Simulation summary

B4GaP4Sb (Imm2) by HISS → volume 14.1 A^3/atom